Simulation summary

Formula; System; Method; Remark; Result
1,2,4-triazole adsorbed on Mo(110), with half a layer of O in threefold hollows (2×1); associative (non-dissociative) adsorption at 0.89 nm⁻²; r²SCAN+rVV10; -; "net Bader charge on the adsorbate 0.09 e; work function change on adsorption -0.59 eV"
WCp2 adsorbed on W(110); -; rev-vdW-DF2; -; "net Bader charge on the adsorbate -1.22 e; work function change on adsorption (one adsorbate per 1.78 nm²) -0.98 eV; highest harmonic wavenumber of the adsorbate 3149 cm-1"
Ru(EtCp)(dmpd) adsorbed on Ru(10-15) precovered with 11.8 H per nm²; 1.69 nm² cell, dmpd: 2,4-dimethylpentadienyl; rev-vdW-DF2; -; "net Bader charge on the adsorbate 0.11 e; work function change on adsorption -1.36 eV; highest harmonic wavenumber of the adsorbate 3145 cm-1"
AlEt3 adsorbed on bare α-Al2O3(0001); associative (non-dissociative) adsorption at 0.73 nm⁻²; r²SCAN+rVV10; at best metastable, as a reacted form is lower in r2SCAN+rVV10; "net Bader charge on the adsorbate 0.03 e; vacuum level shift on adsorption -0.17 eV"
TiBr4 adsorbed on the Ti-precovered Si-terminated C54-TiSi2(111) surface (17.6 Ti/nm²); slab cell with a surface area of 1.36 nm²; rev-vdW-DF2; "the program warned about an electronic state; it may split as it lands"; "net Bader charge on the adsorbate -2.05 e; work function change on adsorption 0.34 eV; highest harmonic wavenumber of the adsorbate 217 cm-1"
single S atom on hydroxylated monoclinic-phase ZrO2(-111) with a bridging OH density of 4.5 nm⁻²; surface coverage 0.75 /nm²; r²SCAN+rVV10; -; "net Bader charge on the adsorbate -0.16 e; vacuum level shift on adsorption 0.08 eV; magnitude of the adsorbate's Hirshfeld spin moment 0.00 μB"
Ta(N(CH3)2)3N adsorbed on N-terminated ε-TaN(10-11); -; rev-vdW-DF2; -; "net Bader charge on the adsorbate -0.63 e; work function change on adsorption (one adsorbate per 1.96 nm²) -0.71 eV; highest harmonic wavenumber of the adsorbate 3029 cm-1"
atomic Cl adsorbed on bare Si(111), with adatoms and rest atoms (2×2); surface coverage 0.65 /nm²; r²SCAN+rVV10; "the gap nearly closes, so it's sensitive to the cell and method; some Bader basins are ill defined"; net Bader charge on the adsorbate -0.78 e
MoF6 adsorbed on fluorinated monoclinic HfO2(001), with 7.6 bridging F per nm²; coverage 0.95 per nm², intact; r²SCAN+rVV10; "partly dissociated, with a bond stretched by over 18%; one of several forms of this termination; the surface is metastable, as it has a lower form; at best metastable, as a reacted form is lower in r2SCAN+rVV10"; "net Bader charge on the adsorbate -0.38 e; vacuum level shift on adsorption 0.16 eV"
adsorbed BCl3 on bare amorphous InGaZnO4; associative (non-dissociative) adsorption at 0.86 nm⁻²; r²SCAN+rVV10; "partly dissociated, with a bond stretched by over 18%; one small patch, and a learned potential made the glass; at best metastable, as a reacted form is lower in r2SCAN+rVV10"; "net Bader charge on the adsorbate 0.13 e; vacuum level shift on adsorption 0.07 eV"
cyclo-CH(SiCl2)CHCHCHCH adsorbed on the Co/Si-terminated CoSi(100) surface; -; rev-vdW-DF2; -; "net Bader charge on the adsorbate -0.63 e; work function change on adsorption (one adsorbate per 1.17 nm²) 0.12 eV; highest harmonic wavenumber of the adsorbate 3107 cm-1"
GeCl4 on an amorphous SiO2 film surface with [OH] = 4.1 nm⁻²; associative (non-dissociative) adsorption at 0.69 nm⁻²; r²SCAN+rVV10; "one small patch, and a learned potential made the glass; the surface is metastable, as it has a lower form"; "net Bader charge on the adsorbate 0.03 e; vacuum level shift on adsorption -0.04 eV"